formula	space group	system	functional	remark	result	lab value
L12 Pt3Mn	-	AFM, alternating (111) planes	PBE	-	electronic density of states near the Fermi level (within about 0.4 eV) 1.015 states/eV per atom; maximum spin magnetic moment on a single atom 3.652 Bohr magnetons; ΔE vs. FM start 189.0 meV per Mn atom	Pt3Mn (Cu3Au type, Pm-3m): ordered moment 3.64 μB (for Mn)
CoNb3S6	P6322	(0001) plane strained biaxially by +3%, remaining dimensions unchanged	PBEsol	-	electronic density of states near the Fermi level (within about 0.4 eV) 0.537 states/eV per atom; E_strain 24.12 meV per atom; ⟨σ∥⟩ (tension positive) 7.812 GPa	-
HfZr2Ta3N6	Pmm2	(010) plane strained biaxially by +1%, remaining dimensions unchanged	PBE	-	electronic density of states near the Fermi level (within about 0.4 eV) 0.367 states/eV per atom; E_strain 4.783 meV per atom; ⟨σ∥⟩ (tension positive) 6.453 GPa	-
CaFe2Se4	I41/amd	-	PBE	-	electronic density of states near the Fermi level (within about 0.4 eV) 0.818 states/eV per atom; maximum spin magnetic moment on a single atom 1.532 Bohr magnetons	-
RhCo	R-3m	-	PBE	not the ground state	electronic density of states near the Fermi level (within about 0.4 eV) 1.415 states/eV per atom; spin polarization P close to the Fermi level -14.76 %; maximum spin magnetic moment on a single atom 1.639 Bohr magnetons	-
Zr4Nb2C3N3	P3m1	-	revPBE	-	electronic density of states near the Fermi level (within about 0.4 eV) 0.301 states/eV per atom	-
SbB7N8	Amm2	-	GFN1-xTB (tight binding)	-	electronic density of states near the Fermi level (within about 0.4 eV) 0.229 states/eV per atom	-
Pb2HgSe3	P-3m1	-	PBE	-	electronic density of states near the Fermi level (within about 0.4 eV) 0.600 states/eV per atom	-
WTi3Se3Te5	P3m1	at the lattice parameters of WMo3Se3Te5	vdW-DF-C09	-	electronic density of states near the Fermi level (within about 0.4 eV) 0.600 states/eV per atom	-
HfTi7Si7Ge	Pm	-	MS2	-	electronic density of states near the Fermi level (within about 0.4 eV) 0.367 states/eV per atom	-
ordered Hf0.25Ti0.75GeSi	C2	-	r²SCAN	-	electronic density of states near the Fermi level (within about 0.4 eV) 0.334 states/eV per atom	-
Ca3AsPO7	I4mm	-	BLYP	-	electronic density of states near the Fermi level (within about 0.4 eV) 0.101 states/eV per atom	-